Simulation summary

## interstitial H at the Σ11 (113)[1-10] symmetric tilt grain boundary in fluorite NiSi2, most favorable interstitial site, 1 solute per 0.72 nm² of boundary
r2SCAN results
remark: not checked against measurements
segregation energy relative to an interstitial site in bulk NiSi2 (negative = favourable): -1.22 eV